Simulation summary

Crystal; Case; Functional; Remark; d(O–C) [Å]; d(O–Hf) [Å]; O–Si(surf) bond length [Å]; Height above the topmost non-hydrogen atom of the adsorbate-free surface [Å]
non-crystalline SiO2 carrying 4.1 Si-CH3 terminations per nm² of surface; O atom (bonded to C and Hf, and to Si of the surface) of intact adsorbed Hf(OMe)4, adsorbed at an areal density of 0.69/nm²; r2SCAN+rVV10; one small patch, and a learned potential made the glass; 1.43; 2.14; 1.80; -1.9